Computed values

Formula, Space group, Theory, Result
Ba4RhAgZn2, P-6m2, r2SCAN+rVV10, modulus of rigidity 5.3 GPa; modulus of elasticity 14.4 GPa; Poisson coefficient 0.37; mass per unit volume 4.89 g/cm³; bulk modulus B 17.2 GPa; elastic anisotropy (universal index) 2.4
Rb3Pu3VS8, R-3m, r2SCAN+rVV10, saturation magnetisation μ_0M_s 0.44 T; DOS spin polarization at EF 100 %
Ca2NiRh3Si4, P-4m2, DFT-r2SCAN, ⟨V_Bader⟩(Ca) 12.6 Å3; ⟨V_Bader⟩(Ni) 14.7 Å3; ⟨V_Bader⟩(Rh) 21.9 Å3; ⟨V_Bader⟩(Si) 14.4 Å3
RhPtBi4, P2_1/c, r2SCAN+rVV10, N(EF) including spin-orbit coupling 0.57 per eV per atom